First-principles data

Within r2SCAN, a P atom occupying a Ga lattice site in ZnInGaO4 (space group R3m, #160) (ordered structure, +2 charge state) is found to have a minimum principal value of the onsite force-constant tensor Φ_ii of the phosphorus atom of 17.8 eV/Å², an on-site IFC of P (intermediate axis) of 50.9 eV/Å² and an on-site spring constant k_max of phosphorus in the direction of greatest stiffness of 50.9 eV/Å².